Computed values

r2SCAN+U predicts that weberite-type Ag2MgCrF7 has an electron mass (along c) of 0.61 m_e, an electron mass (along b) of 0.64 m_e and an electron mass (along a) of 0.66 m_e.